Computed values

crystal & system & method & remark & ¹⁷O quadrupolar coupling constant C_Q [MHz] \\
\hline
a-InGaZnO$_{4}$ (cooling rate 3 K/ps) & O atom (bonded to 1 In and 2 Ga; 2.71 Å from the defect) at interstitial H (charge -1; as a hydroxyl; nearest metals Zn at 2.3 Å, Ga at 2.3 Å, In at 2.5 Å, Ga at 2.8 Å and In at 2.8 Å) & HSE06 on r2SCAN geometries & such values missed their lab check; a learned potential made the glass; it may ionize in a larger cell; metals trap two of the electrons, and in HSE06 such forms are almost never as stable as charge +1 & 5.82 \\